DFT results

Boltzmann equation in the hybrid HSE06 gives Lu$_2$Tm$_2$Ba$_3$O$_9$ (space group R3, No. 146) (temperature: 300) a mean lattice thermal conductivity at 300 K by the Boltzmann equation in HSE06 of 1.45 W/(m K), a lattice thermal conductivity in its worst direction at 300 K by the Boltzmann equation in HSE06 of 1.30 W/(m K), a ratio of the best direction's lattice thermal conductivity to the worst's at 300 K by the Boltzmann equation in HSE06 of 1.34, a mean width of the phonons, as a share of their frequency, in HSE06 at 300 K of 6.8 % and a share of the lattice thermal conductivity that is tunnelling between modes in HSE06 at 300 K of 35 %.